{"compound": "rhombohedral Al₇P₃AsSb₃", "space_group": "R3m, No. 160", "method": "HSE06 hybrid DFT", "calculated bandgap [eV]": 0.9}
{"compound": "tetragonal B₄CO₄", "space_group": "I4̄, No. 82", "method": "GW (G0W0@HSE06)", "calculated bandgap [eV]": 8.2}
{"compound": "tetragonal RbF₂", "space_group": "I4/mmm, No. 139", "system": "+3% uniaxial deformation along [100]", "method": "r2SCAN meta-GGA", "calculated bandgap [eV]": 0.0}
{"compound": "Al4BP5", "space_group": "I-4m2", "method": "CAM-B3LYP", "calculated bandgap [eV]": 4.6}
{"compound": "tetragonal ordered Pd₄Te₀.₅S₀.₅", "space_group": "P4̄, No. 81", "system": "(001) plane strained biaxially by -2.4%, remaining dimensions unchanged", "method": "rMS-RPBEl", "calculated bandgap [eV]": 0.0}
{"compound": "calcium dicarbide-III", "space_group": "C2/m, No. 12", "method": "AK13", "calculated bandgap [eV]": 3.4}
{"compound": "tetragonal LiNa₂PSe₄", "space_group": "I4̄, No. 82", "method": "CAM-B3LYP", "calculated bandgap [eV]": 5.3}
{"compound": "D022 Pd₃Nb", "system": "under biaxial strain of -0.5% in the (110) plane", "method": "r2SCAN+SOC", "calculated bandgap [eV]": 0.0}
{"compound": "orthorhombic AgIr₂ScB₂", "space_group": "Cmmm, No. 65", "method": "r2SCAN meta-GGA", "calculated bandgap [eV]": 0.0}
{"compound": "B3 beryllium telluride", "method": "MS1", "calculated bandgap [eV]": 2.4, "measured": "band gap 2.8 eV (zinc blende, 300 K, indirect, optical reflection)"}
{"compound": "LiNbO3-type PbZnO₃", "method": "r2SCAN50", "calculated bandgap [eV]": 4.8}
{"compound": "tetragonal InNi₂Mg", "space_group": "P4/mmm, No. 123", "method": "PBEsol+DMFT", "calculated bandgap [eV]": 0.0}
{"compound": "triclinic ordered SrSn₀.₂₅Si₀.₅Ge₀.₂₅O₃", "space_group": "P1, No. 1", "method": "HLE16", "calculated bandgap [eV]": 3.7}
{"compound": "tetragonal Li₄LuLa₃O₄", "space_group": "I4mm, No. 107", "system": "at the lattice parameters of La₃LuAg₄O₄", "method": "DFT (PBEsol)", "calculated bandgap [eV]": 0.0}
{"compound": "orthorhombic Sr₂Ta₂O₇ (strontium pyrotantalate)", "space_group": "Cmcm, No. 63", "system": "strained +2.25% in shear between [100] and [001]", "method": "GW (G0W0@PBEsol)", "calculated bandgap [eV]": 4.6, "measured": "unstrained Sr2Ta2O7 (Cmcm): band gap 4.5 eV"}
{"compound": "tetragonal Al₂AgLiTe₄", "space_group": "I4̄, No. 82", "method": "r2SCAN meta-GGA", "calculated bandgap [eV]": 2.4}
{"compound": "tetragonal Al₃Pt₂W₂Ti", "space_group": "P4mm, No. 99", "method": "r2SCAN+SOC", "calculated bandgap [eV]": 0.0}
{"compound": "orthorhombic ordered BaSe₀.₂₅Te₀.₇₅", "space_group": "Cmmm, No. 65", "system": "under biaxial strain of +0.8% in the (001) plane", "method": "revM11", "calculated bandgap [eV]": 6.7}
{"compound": "orthorhombic ordered K₀.₅Rb₀.₅AgO₂", "space_group": "Amm2, No. 38", "method": "DFT (PBEsol)", "calculated bandgap [eV]": 1.1}
{"compound": "tetragonal TlAgCs₂Cl₂F₄", "space_group": "I4/mmm, No. 139", "method": "DFT (PBEsol)", "calculated bandgap [eV]": 0.7}
{"compound": "tetragonal ordered CdSn₀.₅Si₀.₅Bi₂", "space_group": "I4̄, No. 82", "method": "HSEsol+SOC", "calculated bandgap [eV]": 0.0}
{"compound": "trigonal PbSrLi₂P₂", "space_group": "P3̄m1, No. 164", "method": "TASK", "calculated bandgap [eV]": 0.9}
{"compound": "double perovskite NbScBa₂O₆", "space_group": "Fm3̄m, No. 225", "method": "HSE06 hybrid DFT", "calculated bandgap [eV]": 4.3}
{"compound": "IrPt7", "space_group": "Fm-3m", "method": "optB86b-vdW", "calculated bandgap [eV]": 0.0}